Within r²SCAN+rVV10 with HSE06 band edges, AgAlO2(10-10) (P6_3/mmc)/SiGe(110) (F-43m) is found to have a valence band offset (AgAlO2 relative to SiGe) of -1.47 eV and a conduction band offset (AgAlO2 relative to SiGe) of 0.399 eV.

Ga2O3(01-12) (R-3c)/AlGa3N4(010) (Cm) [wurtzite (11-20)] was studied in r²SCAN+rVV10 with HSE06 band edges, where its valence band offset (Ga2O3 relative to AlGa3N4) equals -1.28 eV and its conduction band offset (Ga2O3 relative to AlGa3N4) equals -0.376 eV.

Within r²SCAN+rVV10 with HSE06 band edges, MgTe(10-10) (P6_3mc)/CaPdF6(10-11) (R-3), lattice match 2 is found to have a valence band offset (MgTe relative to CaPdF6) of 2.94 eV and a conduction band offset (MgTe relative to CaPdF6) of 1.62 eV.

Gd2Ti2O7(110) (Fd-3m)/ZrO2(110) (Fm-3m) was studied in r²SCAN+rVV10 with HSE06 band edges (remark: 4f levels left out), where its valence band offset (Gd2Ti2O7 relative to ZrO2) equals -0.562 eV and its conduction band offset (Gd2Ti2O7 relative to ZrO2) equals -1.07 eV.

Within r²SCAN+rVV10 with HSE06 band edges, ZnGa2O4(110) (Fd-3m)/ZnTe(110) (F-43m) is found to have a valence band offset (ZnGa2O4 relative to ZnTe) of -3.15 eV and a conduction band offset (ZnGa2O4 relative to ZnTe) of -0.764 eV.

CaO2H2(0001) (P-3m1)/MgO(100) (Fm-3m) was studied in r²SCAN+rVV10 with HSE06 band edges, where its valence band offset (CaO2H2 relative to MgO) equals -0.796 eV and its conduction band offset (CaO2H2 relative to MgO) equals -1.35 eV.

Bi2Se3(0001) (R-3m)/As2Te3(001) (C2/m) was studied in r²SCAN+rVV10 with HSE06 band edges, where its valence band offset (Bi2Se3 relative to As2Te3) equals -0.912 eV and its conduction band offset (Bi2Se3 relative to As2Te3) equals -1.36 eV.

Fmmm Cs2P3(111) on P63mc BeO(10-10) was studied in r²SCAN+rVV10 with HSE06 band edges, where its valence band offset (Cs2P3 relative to BeO) equals 4.84 eV and its conduction band offset (Cs2P3 relative to BeO) equals -3.37 eV.

Within r²SCAN+rVV10 with HSE06 band edges, PrN(100) (Fm-3m)/Si(100) (Fd-3m) (remark: 4f levels left out) is found to have a valence band offset (PrN relative to Si) of -0.394 eV and a conduction band offset (PrN relative to Si) of -1.09 eV.

Ba2In2O5(100) (Ima2)/InGaSb2(112) (P-4m2) [zincblende (110)] was studied in r²SCAN+rVV10 with HSE06 band edges, where its valence band offset (Ba2In2O5 relative to InGaSb2) equals -1.89 eV and its conduction band offset (Ba2In2O5 relative to InGaSb2) equals 0.173 eV.

Within r²SCAN+rVV10 with HSE06 band edges, Th3P4(110) (I-43d)/MoSe2(0001) (P6_3/mmc) is found to have a valence band offset (Th3P4 relative to MoSe2) of 0.285 eV and a conduction band offset (Th3P4 relative to MoSe2) of -0.570 eV.

Zn3P2(101) (P4_2/nmc)/PrNbO4(22-1) (C2/c) was studied in r²SCAN+rVV10 with HSE06 band edges (remark: 4f levels left out), where its valence band offset (Zn3P2 relative to PrNbO4) equals 3.47 eV and its conduction band offset (Zn3P2 relative to PrNbO4) equals -0.594 eV.

Within r²SCAN+rVV10 with HSE06 band edges, ZrSiO4(100) (I4_1/amd)/La2O3(0001) (P-3m1) is found to have a valence band offset (ZrSiO4 relative to La2O3) of -1.04 eV and a conduction band offset (ZrSiO4 relative to La2O3) of 0.179 eV.

Within r²SCAN+rVV10 with HSE06 band edges, CdBr2(0001) (P6_3mc)/BaCl2(001) (Pnma) is found to have a valence band offset (CdBr2 relative to BaCl2) of -0.857 eV and a conduction band offset (CdBr2 relative to BaCl2) of -3.22 eV.

CuAlO2(01-12) (R-3m)/Si(110) (Fd-3m) was studied in r²SCAN+rVV10 with HSE06 band edges, where its valence band offset (CuAlO2 relative to Si) equals -0.952 eV and its conduction band offset (CuAlO2 relative to Si) equals 1.43 eV.

Li2S(110) (Fm-3m)/CuGaSe2(103) (I-42d), lattice match 4 was studied in r²SCAN+rVV10 with HSE06 band edges, where its valence band offset (Li2S relative to CuGaSe2) equals -1.57 eV and its conduction band offset (Li2S relative to CuGaSe2) equals 1.39 eV.